Calculated properties

| Compound | System | Method | Remark | p contribution to the site's PAW-sphere spin magnetisation [electrons] |
|---|---|---|---|---|
| AlN | H–Mg complex (H_i–Mg_Al), charge -1, spin 1/2, about Cs symmetry, nucleus: N with 3 Al at 1.84 to 1.87 Å, 1 Mg at 2.04 Å and 1 H at 2.07 Å, 2.07 Å from the atom with the most spin, mean of 2 alike | hybrid DFT (HSE06) | this charge is never the stable one | 0.064 |